Calculated properties

ordered Co₂Ge₀.₅Si₀.₅ [P6̄m2]; GGA-PBE; formation energy -0.22 eV/atom
ordered Si₀.₅Ge₀.₁₂₅Sn₀.₃₇₅ [Cm], -1.2% biaxial strain in the (001) plane; GGA-PBE; volume 25.8 Å³/atom